DFT results

PET-MAD-S 1.6+D3(BJ) (machine-learned potential) predicts that SbSe$_{2}$ in #12 has a volume of 27.6 Å³/atom.
PBEsol+D3(BJ)+SOC gives ordered Ga$_{0.5}$Al$_{0.5}$P(001) in #10 (6.5 Å thick layer) an ionization energy of 5.61 eV.